First-principles data

Formula; Case; Functional; Remark; Change in adsorption energy from the clean surface (positive if weaker) [eV]
Ru(tmm)(CO)3 adsorbed on Ru(0001) precovered with 7.5 NH per nm²; 1.59 nm² cell, tmm: trimethylenemethane; RPBE//rev-vdW-DF2; "the same calculation in rev-vdW-DF2 missed its lab check on clean surfaces; an adsorbed state may be short-lived"; 1.39
PF₃ adsorbed on I-precovered Mo(110) with 3.4 I atoms per nm²; 1.75 nm² cell; r2SCAN+rVV10//rev-vdW-DF2; "the same calculation in rev-vdW-DF2 missed its lab check on clean surfaces; the clean surface's cell may differ in width"; -0.05
Ir(MeCp)(cod) adsorbed on Ir(111) precovered with 1.2 (MeCp) per nm²; 1.61 nm² cell, cod: 1,5-cyclooctadiene; r2SCAN+rVV10//rev-vdW-DF2; "the same calculation in rev-vdW-DF2 missed its lab check on clean surfaces; it binds differently on the clean surface"; 0.22
CH₃C(O)CHC(CH₂)O adsorbed on B-precovered Rh(111) with 23.5 B atoms per nm²; 1.57 nm² cell; RPBE//rev-vdW-DF2; "the same calculation in rev-vdW-DF2 missed its lab check on clean surfaces; the surface itself rearranges; the layer has a lower arrangement that the search missed; the search may have missed a lower arrangement of the layer; the clean surface's cell may differ in width"; -2.23
Al(CH₃)₂Cl on the Al/Ni-terminated (110) surface of NiAl at an initial CO coverage of 8.5 nm⁻²; 0.94 nm² cell; r2SCAN+rVV10//rev-vdW-DF2; "the same calculation in rev-vdW-DF2 missed its lab check on clean surfaces; it binds differently on the clean surface"; 0.61
atomic H adsorbed on Ni/Si-terminated NiSi(111) precovered with 1.3 (Cp) per nm²; 1.54 nm² cell; rev-vdW-DF2; "this method missed its lab check on clean surfaces; the clean surface's cell may differ in width"; -0.02
Mo(CO)₆ adsorbed on (112)-oriented, Si-terminated tetragonal MoSi₂ after prior adsorption of 2.4 Cl atoms/nm²; 1.65 nm² cell; RPBE//rev-vdW-DF2; "the same calculation in rev-vdW-DF2 missed its lab check on clean surfaces; an adsorbed state may be short-lived; it binds differently on the clean surface"; -0.55